{"formula": "HfSn3O8", "sg": "No. 115", "case": "lattice fixed to that of HfZr3O8", "xc": "GGA-PBEsol", "calculated band gap [eV]": 1.43}